Within r²SCAN, an α-In2Se3-type Ga2Se3 monolayer (at +1% biaxial strain, in a form with sixfold metals and the middle anion moved along a lattice vector, on the polar form's lattice) (remark: not checked against measurements) is found to have an energy relative to the polar form of -4.32 meV per 5-atom cell.
a free-standing (001) film of 12 cation layers cut from polar orthorhombic (Pca21) HfO2 (polar axis c, with 1 × (F⁻ added on the positive face and O replaced by F on the negative face) per 26 Å² cell) was studied in r²SCAN+rVV10 (remark: the same calculation in HSE06 missed its lab check; the k-mesh can miss a band edge), where its ionisation energy (from the bulk band edge, polarization's positive face) equals 7.00 eV and its ionisation energy (from the bulk band edge, polarization's negative face) equals 7.38 eV.
Within optB88-vdW//r²SCAN+rVV10, the reaction BuSH → SBu* + H* (by S-H scission, opening one of the surface's Si-Si bonds; BuSH = butanethiol) on dimerized Si(100)-(2×1) surface saturated with one Cl atom per dimer atom (1.18 nm² of surface per supercell) (remark: not checked against measurements) is found to have a reaction energy (from the separated reactants to the adsorbed products) of -0.11 eV.
a substrate-free TiO2 film (tetragonal rutile, P42/mnm) with (110) orientation and 4 layers of cations (2×1 surface unit cell, area 38 Å², H2O adsorbed on both sides, 2 on each) was studied in r²SCAN+rVV10 (remark: not checked against measurements), where its mean bond length in cation layer 1 (counted from the surface, mean of both faces) equals 1.939 Å and its mean bond length in cation layer 2 (counted from the surface, mean of both faces) equals 1.946 Å.
Within LAK on r²SCAN geometries, a Ga atom (bonded to 4 O; 3.34 Å from the defect) at interstitial H (charge -1; as H on metal; nearest metals In at 1.9 Å, In at 2.0 Å, Ga at 3.2 Å, Ga at 3.3 Å and Ga at 3.4 Å) in glassy InGaZnO4 (remark: such values missed their lab check; a learned potential made the glass; usually not the lowest form at this charge; includes a lasting rearrangement of the glass) is found to have a quadrupole coupling C_Q of ⁷¹Ga of 20.3 MHz.
a vacancy of Bi in free-standing monolayer BiOCl was studied in rev-vdW-DF2 (remark: the same atoms are lower as another defect; its spin or shape changed in this method; such values missed their lab check), where its transition level above valence band (0/-1) equals 0.31 eV, its transition level below conduction band (0/-1) equals 2.45 eV and its transition level relative to the vacuum level (0/-1) equals -7.35 eV.
rutile TiO2 codoped with 2 Sb_Ti and 2 N_O per 8 f.u. (Imm2 symmetry, lowest in energy of the configurations tested, zero-stress cell, axes as in ideal rutile (a ≤ b), single domain at constant strain and 0 K) was studied in r²SCAN+rVV10 with PBEsol's Born charges and ε∞ (remark: this method missed its lab check; functionals disagree on whether it's polar; the cell is polar, so this may be a frozen ferroelectric's response; undoped rutile TiO2 comes out much too soft), where its permittivity between fields of ±1 MV/cm (along b) equals 155, its polarization induced by 1 MV/cm (along b) equals 13.65 μC/cm² and its energy density stored at 1 MV/cm (along b) equals 4.83 J/cm³.
N on O's site in beta-Ga2O3 (C2/m) (on the O site with 3 Ga neighbours at a mean 1.87 Å, net spin 1 μB at charge +2 and 0 μB at charge +1, in a metastable form at charge +2) was studied in HSE06 (remark: one charge would lose its carrier to a band), where its transition level above valence band (+2/+1) equals -0.07 eV and its transition level below conduction band (+2/+1) equals 4.28 eV.
Within r²SCAN+rVV10, a single Ru adatom on Ta(110) with Sb in a quarter of its top layer (remark: not checked against measurements; probably depends on the cell's size; the added element's arrangement is assumed) is found to have a hopping diffusion barrier in the easiest direction of 1.086 eV and a barrier for exchange with a surface atom of 0.522 eV.
Within r²SCAN, t-phase (P42/nmc) Hf0.5Zr0.5O2 with V dopants on 12.5% and compensating vacancies on 3.12% of the cation sublattice (zero pressure, one Zr14Hf13V4O64 SQS) (remark: the same calculation in r2SCAN+rVV10 missed its lab check; the tetragonal cell is distorted, and is tetragonal only on average) is found to have an energy relative to the polar Pca21 phase of -23.3 meV per formula unit.
gaseous ReI3 was studied in ωB97M-V//PBE0-D3(BJ), where its ground-state spin multiplicity equals 5.
Within r²SCAN, the 86° asymmetric grain boundary (8 -9 1 5)/(4 -3 -1 -15) containing O solute atoms in close-packed hexagonal Ru (most stable arrangement found, 3.86 solute atoms per nm²) (remark: the solute changed the boundary's structure; a lower structure may exist) is found to have a shortest O-Ru distance of 1.97 Å, a mean Bader charge of the O solute atoms of -0.98 e and a mean Voronoi volume of the O solute atoms of 11.8 Å³.
the second intermediate in the aqueous cleavage of the Al-N bond of Al(OH)2(H2O)-NHAl(OH)2(H2O) (a cluster model of AlN) by HF2⁻ with NH4⁺ (3 further explicit waters, etchant at 1 mol/L, its parts already together, a path on which the metal first binds the new group; at this point: with the bond whole and a new group other than water on the metal) was studied in B3LYP-D4/C-PCM, where its Al-N distance (bond to the leaving group) equals 2.025 Å.
Within CCSD(T)//ωB97X-D3(BJ), the MoCl2Br2 + Cl channel of gas-phase MoCl3Br2 dissociation (remark: not checked against measurements; some of this molecule's thresholds have a large triples correction) is found to have a bond dissociation energy at 0 K of 1.86 eV.
Within r²SCAN, a Zn atom (bonded to 4 O; 3.51 Å from the defect) at interstitial H (charge -1; as H on metal; nearest metals Zn at 1.7 Å, Zn at 1.8 Å, Zn at 2.6 Å, Zn at 3.3 Å and Zn at 3.3 Å) in amorphous Ga-Zn oxide (Ga:Zn = 1:5) (remark: such values missed their lab check; a learned potential made the glass; usually not the lowest form at this charge) is found to have a quadrupole coupling C_Q of ⁶⁷Zn of 7.6 MHz and a field-gradient asymmetry η of 0.28.
Within ωB97M-V//r²SCAN+rVV10, the reaction O-[C4H12NSi]* + Hf(NMe2)4 → O-Hf(NMe2)3* + [C4H12NSi]NMe2 (Hf(NMe2)4 = tetrakis(dimethylamido)hafnium) at a full inhibitor layer of bis(dimethylamino)dimethylsilane (bound by SiMe2(NMe2)2 + H* → SiC4H12N* + C2H7N; 1.8 per nm²), less one molecule per cell, on a-Al2O3 (7.2 OH/nm²) (1.11 nm² of surface per supercell) (remark: not checked against measurements; one patch of a glass that a learned potential made; the slab has a lower form) is found to have a reaction energy (from the separated reactants to the adsorbed products) of -0.48 eV and a reaction energy (from the separated reactants to the separated products) of -0.09 eV.
Within PBEsol, Si-substituted rutile TiO2 (3 Si_Ti per 8-f.u. cell) (one quasi-random cell, stress-free, space group P-1, the ideal rutile cell's axes a ≤ b, single domain at 0 K and fixed strain) (remark: the same calculation in r2SCAN+rVV10 missed its lab check; functionals give different space groups; undoped rutile TiO2 comes out much too soft) is found to have a lowest principal static permittivity of 31.5, a middle principal static permittivity of 38.1 and a highest principal static permittivity of 58.4.
oxygen solute at the Σ7 CSL symmetric tilt boundary (321)[-111] in fcc copper (one segregated atom for every 0.96 nm² of boundary) was studied in PBEsol (remark: the same calculation in r2SCAN missed its lab check), where its segregation energy from an interstitial site in bulk Cu (negative if bound) (most stable site) equals -0.96 eV.
Within r²SCAN+rVV10, WCl6 on an initially clean (110) surface of RuAl (adsorbed without dissociation, 1.00/nm²) (remark: at best metastable, as a reacted form is lower in r2SCAN+rVV10) is found to have a shortest bond from adsorbate Cl to surface Ru of 2.40 Å, a shortest bond from adsorbate Cl to surface Al of 2.54 Å and a largest change in W-Cl bond length on adsorption of 0.220 Å.
the reaction MoF5* + BH2* → MoF4* + BH2F* on Mo(110) precovered with 23.2 B per nm² (slab area 1.12 × 10⁻¹⁴ cm² per cell) was studied in harmonic transition-state theory on rev-vdW-DF2 (remark: this method missed its lab check on clean surfaces' barriers; an adsorbed state may be short-lived; a ligand has nearly left the adsorbed molecule; a bond is so stretched that an adsorbate may be little more than its pieces; the barrier may be too low, as DFT didn't follow the whole path; only an estimate, as no saddle converged; further bonds break past the saddle), where its log10 of the backward rate constant in s⁻¹ (300 °C, per site at unit coverages) equals -5.6.
removal of one neutral chlorine atom from gaseous RuFCl2⁻ to leave RuFCl⁻ was studied in ωB97M-V//ωB97X-D3(BJ) (remark: not checked against measurements), where its dissociation energy at 0 K equals 3.56 eV.
Within rev-vdW-DF2//r²SCAN+rVV10, SiH2I2 on the hydroxylated (-111) facet of monoclinic-phase ZrO2 bearing 4.5 bridging OH nm⁻² (coverage 0.75 per nm², reacted: split into SiH2 (on O and Zr), I (on Zr) and I (unbound), 2 I-Si bonds opened) (remark: not checked against measurements; other products may be lower) is found to have a reactive adsorption energy from the gas (negative if exothermic) of -2.18 eV.
Within r²SCAN+rVV10, one HF molecule in fluorinated silicate glass (SiOF) containing 7 at.% F (Si36F8O68 cell) (at the top of the barrier for crossing a ring of 8 Si and 8 O at one periodic cell's bottleneck, centred 2.23 Å from the nearest atom of the undisturbed structure, closest gas–glass contact H–O 1.76 Å) (remark: the glass is a bond-switching model) is found to have a harmonic wavenumber of the guest with the glass held still (highest mode) of 3750 cm-1, a harmonic wavenumber of the guest with the glass held still (2nd highest mode) of 640 cm-1, a harmonic wavenumber of the guest with the glass held still (3rd highest mode) of 550 cm-1, a harmonic wavenumber of the guest with the glass held still (4th highest mode) of 230 cm-1 and a harmonic wavenumber of the guest with the glass held still (5th highest mode) of 150 cm-1.
Within ωB97M-V//ωB97X-D3(BJ), the gas-phase dissociative electron attachment e⁻ + SiMe2F2 → SiMe2F + F⁻ (remark: not checked against measurements) is found to have a thermochemical threshold energy at 0 K of 3.72 eV.